Calculated properties

an O vacancy near the interface of Hf0.5Zr0.5O2/SiO2 on Si(001) (2.3 Å into the amorphous SiO2 from interface 3, the second interface of SiO2 with Hf0.5Zr0.5O2, at a site bonded to 2 Si) was studied in DFT-HSE06 (remark: one site in one model; includes a wider rearrangement of the stack; not converged with the cell's size; this method missed its lab check), where its effective correlation energy U (charge +1) equals -2.03 eV. Within DFT-HSE06, the point defect Siᵢ in orthorhombic Ta₃N₅ (remark: a further charge may be stable; a lower state may be missing; this method missed its lab check) is found to have a highest stable charge of 4 e and a lowest stable charge of 0.00 e. Within PBEsol on r²SCAN+rVV10 geometries, (La, Al) co-substituted perovskite SrTiO₃ (1 La on Sr sites and 1 Al on Ti sites per 4 formula units) (lowest arrangement found, (111) film at -2% biaxial strain, space group P1, pseudocubic axes a ≤ b ≤ c) (remark: not checked against measurements; for one orientation of the dopants) is found to have a mean Born effective charge of Sr along a of 2.58 e, a mean Born effective charge of Sr along b of 2.53 e, a mean Born effective charge of Sr along c of 2.66 e, a mean Born effective charge of La along a of 4.09 e, a mean Born effective charge of La along b of 4.40 e and a mean Born effective charge of La along c of 4.32 e. Within rev-vdW-DF2, RhH(PF₃)₃(ads) → RhH(PF₃)₂(ads) + PF₃(ads) on Rh(111) (remark: this method missed its lab check; no saddle was found on the path) is found to have an energy of the proposed path's top above the adsorbed reactant of 0.02 eV. LaGa2 in P6/mmm (r2SCAN structure) was studied in DFT-r2SCAN (remark: the lattice has imaginary phonons at 295 K in one or more functionals), where its ballistic conductance per area (across the (0001) plane) equals 0.325 ×10¹⁵ S/m², its ballistic conductance per area (across the (10-10) plane) equals 0.426 ×10¹⁵ S/m², its ballistic conductance per area (across the (11-20) plane) equals 0.425 ×10¹⁵ S/m² and its ballistic conductance per area (across the (10-11) plane) equals 0.401 ×10¹⁵ S/m². substitutional N at the O site in a-InGaZnO with In:Ga:Zn = 3:1:2 (at an O site originally bonded to In at 2.10 Å, In at 2.18 Å, In at 2.21 Å, In at 2.27 Å, Fermi level at the conduction band minimum, against ½N2 and ½O2) was studied in DFT-r2SCAN (remark: a learned potential made the glass; not checked against measurements, and a related check on crystals missed; a single hole may be bound too weakly; one site in one model), where its formation energy (charge 0) equals 4.83 eV. the vapor-phase conversion of Ir(CH₂CHCH₂)(CO)₃ and SiH₂Cl₂ into IrCl(CO)₃ and SiH₂ClCH₂CHCH₂ by exchange of ligands was studied in PW6B95-D3(BJ)//ωB97X-D3(BJ) (remark: not checked against measurements), where its reaction enthalpy at 298 K equals 23.1 kJ/mol. Within DFT-r2SCAN, the point defect Mg_{Ge} in zinc-blende Ge₀.₅Si₀.₅ (ordered model, charge -2) is found to have a displacement of Mg from the lattice site of 0.00 Å. An O atom (bonded to 2 Ge at 1.74 to 1.79 Å with an angle of 132°; 0.1 Å into the amorphous GeO2 from the interface) in a stack of GeO2 on Ge(110) was studied in DFT-HSE06 (remark: one small model of the interface), where its intrinsic-atomic-orbital (IAO) charge of O (ground state) equals -0.83 e. Within RPBE//r²SCAN+rVV10, the reaction BuPO3H2 → O2P(OH)Bu* + H* (by O-H scission; BuPO3H2 = butylphosphonic acid) on bare C54-TiSi2(001) (1.57 nm² cell) (remark: not checked against measurements; other bonds change too; the slab has a lower form) is found to have a reaction energy (from the separated reactants to the adsorbed products) of -1.05 eV. the gas-phase dissociative electron attachment e⁻ + InHMeCl → InMeCl⁻ + H was studied in B2GP-PLYP-D3(BJ)//ωB97X-D3(BJ) (remark: not checked against measurements), where its thermochemical threshold energy at 0 K equals 0.68 eV. C trapped at a vacancy in Ta in Im-3m (C next to 6 Ta, including the vacancy's formation, C taken from CH4 with release of H2) was studied in r²SCAN+rVV10 on rescaled r²SCAN geometries (remark: not checked against measurements), where its solution energy (without zero-point energy) equals 2.72 eV and its solution energy (with zero-point energy from r2SCAN) equals 2.17 eV. splitting of chemisorbed SiH₃F into adsorbed SiH₂F and a hydrogen adatom on Si-terminated MoSi₂(112) with the tetragonal structure was studied in rev-vdW-DF2 (remark: not checked against measurements), where its reaction energy (each species adsorbed separately) equals -1.02 eV. gaseous InBr3 was studied in rev-vdW-DF2//r²SCAN+rVV10 (remark: only r2SCAN+rVV10 has a lab check's verdict), where its dimerisation energy (per dimer, negative if bound) equals -1.05 eV. sigma-9 (114)[11̄0] symmetric tilt grain boundary in bcc Mo containing Cu (one solute atom per 0.84 nm²) was studied in DFT-r2SCAN (remark: not checked against measurements), where its free-surface segregation energy from a substitutional site in bulk Mo (negative if bound) (solute at its most stable site on either fracture surface) equals -1.67 eV. the gas-phase ion-pair formation e⁻ + CF3COMe → CF3C(O)CH2⁺ (rearranged) + H⁻ + e⁻ (parent molecule: 1,1,1-trifluoroacetone) was studied in r²SCAN-D4//ωB97X-D3(BJ) (remark: not checked against measurements), where its thermochemical threshold energy at 0 K equals 12.92 eV. Within DFT-r2SCAN, the point defect Feᵢ in m-HfO₂ (in the lowest form on its migration path) (remark: not checked against measurements) is found to have a relaxation volume (charge 0) of 7.6 Å³. A Ga atom (bonded to 5 O at 1.87 to 2.11 Å) in non-crystalline In-Ga oxide of metal composition In:Ga = 1:2 (defect-free, quenched sample 1) was studied in HSE06 on r²SCAN geometries (remark: such values missed their lab check; a learned potential made the glass), where its quadrupole coupling C_Q of ⁷¹Ga equals 14.2 MHz. CO₂ on suspended monolayer hexagonal BN (coverage 0.74 per nm², intact) was studied in rev-vdW-DF2//r²SCAN+rVV10 (remark: not checked against measurements), where its adsorption energy (negative if bound) equals -0.15 eV. the gas-phase addition MoOCl3 + SiH4 → MoH(SiH3O)Cl3 was studied in ωB97M-V//ωB97X-D3(BJ), where its Eckart tunneling factor at the highest transition state (100 °C) equals 1.1, its Eckart tunneling factor at the highest transition state (200 °C) equals 1.1, its Eckart tunneling factor at the highest transition state (300 °C) equals 1 and its Eckart tunneling factor at the highest transition state (400 °C) equals 1. gaseous MgCl(NH2) (name: amidochloromagnesium) was studied in binary-encounter-Bethe (BEB) theory on Hartree-Fock orbitals with an ωB97M-V threshold (remark: not checked against measurements), where its total electron-impact ionization cross section at 70 eV equals 8.62 Å², its total electron-impact ionization cross section at 100 eV equals 8.19 Å², its total electron-impact ionization cross section at 200 eV equals 6.27 Å², its total electron-impact ionization cross section at 500 eV equals 3.58 Å² and its total electron-impact ionization cross section at 1000 eV equals 2.14 Å². substitutional Cl at the O site in a-InGaZnO with In:Ga:Zn = 4:1:1 (at an O site originally bonded to In at 2.11 Å, In at 2.11 Å, In at 2.11 Å, Fermi level at the conduction band minimum, against ½Cl2 and ½O2) was studied in DFT-r2SCAN (remark: a learned potential made the glass; not checked against measurements; one site in one model; may include the glass's own relaxation; in a larger cell the conduction band may take its electrons), where its formation energy (charge -1) equals 3.56 eV. the formation of Si(CH₃)₃(N(CH₃)₂) and SiH₃Cl from SiCl(CH₃)₃ and SiH₃N(CH₃)₂ by gas-phase ligand exchange was studied in transition-state theory with Eckart tunneling on PBE0-D3(BJ)//ωB97X-D3(BJ) (remark: not checked against measurements), where its log10 of the rate constant in cm³ molecule⁻¹ s⁻¹ (100 °C, high-pressure limit) equals -32.9, its log10 of the rate constant in cm³ molecule⁻¹ s⁻¹ (200 °C, high-pressure limit) equals -29.4, its log10 of the rate constant in cm³ molecule⁻¹ s⁻¹ (300 °C, high-pressure limit) equals -27.1 and its log10 of the rate constant in cm³ molecule⁻¹ s⁻¹ (400 °C, high-pressure limit) equals -25.5. An O atom (bonded to 3 In and 1 Ga; 3.05 Å from the defect) at interstitial H (charge +1; as a hydroxyl; nearest metals Zn at 2.4 Å, In at 2.7 Å, Ga at 2.8 Å, In at 2.8 Å and Zn at 3.0 Å) in amorphous phase of In-Ga-Zn-O with 5:1:3 cation stoichiometry was studied in DFT-r2SCAN (remark: such values missed their lab check; a learned potential made the glass), where its quadrupole coupling C_Q of ¹⁷O equals 2.24 MHz and its field-gradient asymmetry η equals 0.25. Within r²SCAN+rVV10, the reaction Si2H6(g) → Si2H5* + H* (dissociative adsorption) at two neighbouring rebonded atoms at a step's foot (bare Si and bare Si) on clean Si(001)-(2×1) terraces separated by rebonded SB steps (4.73 nm² cell) (remark: not checked against measurements; a structure isn't fully relaxed; the steps were kept buckled, though a level form with spins is lower in some methods) is found to have a reaction energy (from the separated reactants to the product) of -2.56 eV. Within r²SCAN+rVV10, the reaction Ta(NMe2)5 → C10H29N5Ta* + H* (by C-H scission; Ta(NMe2)5 = pentakis(dimethylamido)tantalum) at a full inhibitor layer of butanethiol (bound by BuSH → C4H9S* + ½ H2; 6.1 per nm²) on clean Cu(111) surface (1.48 nm² cell) (remark: not checked against measurements; a surface atom is drawn up, over an unknown barrier; from a constrained structure, not a true saddle) is found to have a transition-state energy (relative to the separated reactants) of 4.92 eV, an activation barrier (from the adsorbed state) of 5.42 eV and a shift of the transition-state energy by the inhibitor (inhibited less uninhibited surface, each at its best site) of 5.57 eV. Within DFT-PBEsol, polar orthorhombic (Pca21) Hf₀.₅Zr₀.₅O₂ with Ge on 6.25% of the cation sites ((111) film at -2% biaxial strain, one quasi-random Hf15Zr15Ge2O64 cell, uniform polarization reversal with oxygen crossing the cation planes, through Pbcm) (remark: the same calculation in r2SCAN+rVV10 missed its lab check; real films switch at far lower fields) is found to have an intrinsic coercive field from the path's steepest slope (forward) of 16.0 MV/cm and an intrinsic coercive field from the path's steepest slope (backward) of 15.1 MV/cm. Within RPBE, a single Ru adatom at a B step (with a triangular microfacet) of Ir(111) (remark: the same calculation in r2SCAN+rVV10 missed its lab check on metal adatoms; functionals disagree on its spin) is found to have an adsorption energy at the step's foot, from the free atom (negative if bound) of -5.176 eV. an orthorhombic (Pca2_1) Hf₀.₅Zr₀.₅O₂(001) ferroelectric capacitor with Mo(110) electrodes at zero bias (8 cation planes thick, ordered alloy, at +1% biaxial strain, bcc Mo strained to fit the film, abrupt single-domain model, polarization counted from cubic fluorite) was studied in PBEsol with a finer k-mesh on r²SCAN+rVV10 geometries (remark: the same calculation in r2SCAN+rVV10 missed its lab check; includes any change in the interface's bonding), where its change in the electron barrier on polarization switching (pointing away from the electrode minus toward it) equals 0.33 eV. The (Ga_{Si}–O_{C}) defect complex in 4H-SiC (4H polytype, charge -1, C1 symmetry) was studied in HSE06 at r²SCAN's lattice (remark: the structure may be metastable in r2SCAN), where its mean distance from O to 2 Si neighbours (for the defect's O) equals 1.678 Å. Aniline adsorbed on hydroxylated hexagonal La2O3(0001), with 10.0 OH per nm² (1.20 nm² cell) was studied in HSE06-D3(BJ)//r²SCAN+rVV10 (remark: not checked against measurements; includes a rearrangement of the surface; the slab has a lower form; the surface has many forms, and lower ones may exist), where its molecular adsorption energy (negative if bound) equals -1.30 eV. Within r²SCAN+rVV10//rev-vdW-DF2, CH₃CH_ad → CH₃_ad + CH_ad on ZrSi₂(021) (Si-term., c < a < b) (remark: not checked against measurements) is found to have a reaction energy (each species adsorbed separately) of -1.01 eV.